First-principles data

- hexagonal ZrTe (P63mc): SCAN formation energy -0.41 eV per atom
- tetragonal AlPt8 (I4/mmm): PET-MAD-S 1.6 (machine-learned potential) formation energy -0.33 eV per atom
- trigonal GaY2La3O9 (P3m1): PBEsol formation energy -3.14 eV per atom
- triclinic C2H14F4O5TeZr (P-1): r²SCAN+D3(BJ) (remark: doubtful: it includes the strain energy of another functional's geometry) formation energy -1.33 eV per atom